Crystal	System	Theory	Calculated direct gap E$_{g}$,dir [eV]
half-Heusler titanium cobalt antimonide	P = 4 GPa	B3LYP	3.049